Simulation summary

| compound | symmetry | system | experiment | method | remark | E_surf [J m⁻²] |
|---|---|---|---|---|---|---|
| CaGa₂N₂ (031) | Pnnm, orthorhombic | - | - | DFT-r2SCAN | - | 1.33 |
| MnFeSi₂ (102) | P2₁, monoclinic | - | - | DFT-r2SCAN | - | 1.86 |
| NbSeBr3 | P2/c | (101) surface | - | r²SCAN+rVV10 | - | 0.23 |
| C₄H₁₁NBr₂ (100) | Pnma, orthorhombic | - | - | r²SCAN+rVV10 | - | 0.18 |
| yttrium(III) oxide (0001) | R3̄c, rhombohedral | - | Y2O3 (cubic, Ia-3): mean surface energy 1.66 J/m² (surface enthalpy) | DFT-r2SCAN | - | 1.59 |
| FeNiSi₄ (112) | I4₁/amd, tetragonal | spin-restricted | - | DFT-r2SCAN | - | 1.56 |
| V4S7 | P-3 | (12-32) surface | - | DFT-r2SCAN | - | 0.39 |
| AuVO₃ (101) | Imma, orthorhombic | - | - | DFT-r2SCAN | - | 0.32 |
| Cu₂HgSiTeS₃ (111̄) | Cm, monoclinic | - | - | DFT-r2SCAN | may be polar | 0.41 |
| Lu₂MoO₆ (100) | C2/c, monoclinic | - | - | r²SCAN+U | - | 1.04 |
| Ir₂B (101) | P4₂/mnm, tetragonal | - | - | DFT-r2SCAN | perhaps lowered by a distortion | 1.46 |
| defect chalcopyrite manganese thiogallate (110) | - | - | - | DFT-r2SCAN | may be polar | 0.69 |
| ordered Hf₀.₅Ti₀.₅O₂ (112) | I4₁/amd, tetragonal | - | - | DFT-r2SCAN | - | 1.09 |
| CdAlSbSe (010) | Pmn2₁, orthorhombic | - | - | r²SCAN+rVV10 | - | 0.40 |
| Zn₃Sn₂P₄Te (001) | I4̄m2, tetragonal | - | - | r²SCAN+rVV10 | may be polar | 1.57 |
| InGa₂AlBi₂Sb₂ (001) | Pmm2, orthorhombic | - | - | DFT-r2SCAN | - | 0.56 |